Computed values

[ωB97M(2) with measured sublimation enthalpies] reaction MoOCl3(g) + Al(CH3)3(g) → Mo(s) + AlCl3(g) + CO(g) + 1/2 H2(g) + 2 CH4(g) (remark: the same calculation in ωB97M-V missed its lab check): change in enthalpy on reaction, ΔH, at 298 K = -2.96 eV
[ωB97M(2) with measured sublimation enthalpies] reaction Rh(CH2CHCH2)3(g) + 3/2 H2(g) → Rh(s) + 3 CH3CHCH2(g) (remark: the same calculation in ωB97M-V missed its lab check): change in enthalpy on reaction, ΔH, at 298 K = -1.75 eV
[ωB97M(2) with measured sublimation enthalpies] reaction Ru(Me-amd)2(CO)2(g) + SiH4(g) → Ru(s) + SiH3N(C(CH3)(NCH3))(CH3)(g) + CH3NHCHCH2(g) + CH2NH(g) + 2 CO(g), Me-amd: N,N'-dimethylacetamidinate (remark: the same calculation in ωB97M-V missed its lab check): change in enthalpy on reaction, ΔH, at 298 K = 2.08 eV
[CCSD(T) with measured sublimation enthalpies] reaction Ir(MeCp)(chd)(g) + 63/4 O2(g) → Ir(s) + 12 CO2(g) + 15/2 H2O(g), chd: 1,3-cyclohexadiene: change in enthalpy on reaction, ΔH, at 298 K = -70.34 eV